Calculated properties

SiF3–CH3 + HF2⁻(aq) (Si–C cleavage, low-k SiCOH cluster model), plus 2 explicit H2O, etchant conc. 1 M, proceeding associatively
functional: r2SCAN-D4/SMD//B3LYP-D4
remark: this method missed its lab check
Gibbs energy barrier at 25 °C (largest rise from the reactants or any minimum reached first): 101.7 kJ/mol
log10 of the Eyring rate per bond in s⁻¹ (25 °C, 1 mol/L of etchant): -5.0

β-Si3N4(0001) with 6.0 NH2 and 6.0 NH per nm², Si atom (bonded to 2 F, and to N of the surface) of intact adsorbed SiF2, coverage 0.67 per nm²
functional: HSE06 ΔSCF on r2SCAN+rVV10 geometries
remark: its lab check passed, but had no case like this; at best metastable, as a reacted form is lower
core-level Si 2p3/2 binding energy (from the vacuum level of the adsorbate-free surface, calibrated to one measured line): 105.47 eV
core-level Si 2p3/2 binding-energy shift (relative to the substrate's own line): 0.80 eV

the gas-phase dissociative ionization e⁻ + WCl5(C2H4) → WCl5⁺ + C2H4 + 2 e⁻
functional: ωB97M-V//ωB97X-D3(BJ)
remark: not checked against measurements
thermochemical threshold energy at 0 K: 9.15 eV

HfO2 (Pca21), interstitial O, charge +1, spin 1/2, about C1 symmetry, nucleus: O with 3 Hf at 2.06 to 2.15 Å, 2.55 Å from the atom with the most spin
functional: HSE06
remark: this charge is never the stable one; the electron may be partly the host's own
principal ¹⁷O hyperfine value (smallest in size): -2.11 MHz
principal ¹⁷O hyperfine value (middle in size): -2.28 MHz
principal ¹⁷O hyperfine value (largest in size): -21.0 MHz
core-polarization part of the isotropic ¹⁷O hyperfine coupling: 5.08 MHz

α-cristobalite SiO2(101) with 4.9 single silanols per nm², surface O atom (bonded to H and Si, and to B of the adsorbate; donating an H bond to O; 0.1 Å below the adsorbate-free surface's top heavy atom) beside intact adsorbed BCl3, coverage 0.61 per nm²
functional: HSE06 ΔSCF on r2SCAN+rVV10 geometries
remark: its lab check passed, but had no case like this
core-level O 1s binding energy (from the vacuum level of the adsorbate-free surface, calibrated to one measured line): 540.17 eV
core-level O 1s binding-energy shift (relative to the substrate's own line): 2.22 eV

reaction MoO2(acac)2* + H* → MoO2(acac)* + Hacac* on Mo(110), Hacac: acetylacetone (enol), acac: acetylacetonate
functional: harmonic transition-state theory on rev-vdW-DF2
remark: this method missed its lab check on barriers; the saddle is only one stage's, and another may be higher; DFT didn't follow the whole path
log10 of the forward rate constant in s⁻¹ (200 °C, per site at unit coverages): -5.1
log10 of the forward rate constant in s⁻¹ (300 °C, per site at unit coverages): -1.9
log10 of the forward rate constant in s⁻¹ (400 °C, per site at unit coverages): 0.4
log10 of the backward rate constant in s⁻¹ (300 °C, per site at unit coverages): -2.4

cubic C (Fd-3m), Mg_C center, net charge -2 per defect, number density 1 x 10^20/cm^3, scattering by free charge carriers excluded
functional: PBEsol (partly with r2SCAN force constants) + T-matrix and Boltzmann transport
remark: the same calculation in r2SCAN missed its lab check on dopants that give free carriers; from a small supercell, whose images affect the defect strongly
mean phonon-defect scattering rate from the mass change alone (4 THz): 0.050 ns⁻¹
mean phonon-defect scattering rate from the mass change alone (6 THz): 0.29 ns⁻¹
mean phonon-defect scattering rate from the mass change alone (8 THz): 1.1 ns⁻¹
mean phonon-defect scattering rate from the mass change alone (12 THz): 11 ns⁻¹
mean phonon-defect scattering rate from the mass change alone (16 THz): 64 ns⁻¹
mean phonon-defect scattering rate from the mass change alone (24 THz): 46 ns⁻¹

ZnO:Ga (P6_3mc, N_Ga = 8.8×10²⁰ cm⁻³, substitutional on 2.08% of the Zn sublattice), periodic charge-neutral doping, pristine r2SCAN lattice constants, SOC not included
functional: LAK on r2SCAN geometries
remark: not checked against measurements
Fermi level above the conduction band edge: 1.023 eV